MnP-type NiSi (010), thickness t = 8.5 Å by CHGNet 0.3.0 (machine-learned potential) -> surface energy per unit area 1.32 J m⁻²
Al2CuNi (110) in P4/mmm, No. 123, thickness t = 8.2 Å by PET-OMat-S (machine-learned potential) -> surface energy per unit area 1.26 J m⁻²
ordered Ge0.5Si0.5O2 (100) in Cmmm, No. 65, thickness t = 9.2 Å by DFT-LDA (remark: doubtful: it includes the strain energy of another functional's geometry) -> surface energy per unit area 1.59 J m⁻²
Cu4OSe (110) in P-43m, No. 215, thickness t = 13.2 Å by MACE-MPA-0 (machine-learned potential) -> surface energy per unit area 0.21 J m⁻²